DFT results

Calculations on the (110) surface of ScZrRuIn (space group P4mm) (6.8 Å film) with r2SCAN yield a surface energy σ of 1.6 J/m^2.

Calculations on a neutral thallium interstitial in La₅Tl₃ (space group C2/c) (Tl-rich limit, 32-atom supercell) with HSE06 (remark: doubtful: it includes the strain energy of another functional's geometry) yield a formation enthalpy of 1.4 eV.

Calculations on BiSbSSeTe (space group Pm) with HSEsol yield a calculated band gap of 0.5 eV.

Calculations on CdSn₄Te₅ (space group I4/m) with PET-OMAD-S (machine-learned potential) yield a lowest ω_opt(Γ) (< 0 if imaginary) of 20.73 cm-1.

Calculations on the (110) face of Rb₂NaRuF₆ (space group Fm-3m) (slab thickness = 12.0 Å) with r2SCAN yield a maximum site-projected spin moment of 0.713 μ_B.

Calculations on Mo substituting for Ta in Ba2TiTaO6 (space group Fm-3m) (1 in 4) with r2SCAN+rVV10 (remark: doubtful) yield a substitutional energy of 2.3 eV.

With PBEsol+DMFT, we obtain for a (100)-cut slab of Y₂Pd₂In (approximately 8 Å thick, with Pt on the outermost Pd sites) a maximum long-time d-shell magnetic moment in the paramagnetic phase of 0.022 μ_B, a largest instantaneous d-shell moment m_inst of 0.758 μ_B and a quasiparticle mass enhancement factor m*/m_b of 1.002.

Calculations on Co₃Ni (space group R-3m) with r2SCAN yield a density of states within about 0.2 eV of the Fermi energy of 0.847 states/eV per atom, a mean magnitude of the group velocity on the Fermi surface of 3.634 10⁵ m/s, a spin polarization near E_F of -69.61 % and a maximum site-projected spin moment of 1.930 μ_B.